First-principles data

We ran r2SCAN on Be15Au22Ir10 (P2/m, monoclinic) and found that its bulk elastic modulus is 171 GPa.
We ran a search for surface states (r2SCAN) on Sr2AsO4Cl (P2_1/c, monoclinic) (remark: may differ on a face or cut of like energy) and found that its calculated energy depth to which empty surface states extend into the bandgap is 0.06 eV, its calculated energy by which filled surface states extend into the bandgap is 0.00 eV and its calculated part of the energy gap Eg taken up by surface states is 0.06 eV.
When WVAs4 (C2/m, monoclinic) is calculated with OFR2, the average volume per atom is 16.3 Å³/atom.
We ran optB86b-vdW on PbBi5O19N4F (P1, triclinic) and found that its formation energy per atom is -0.95 eV/atom.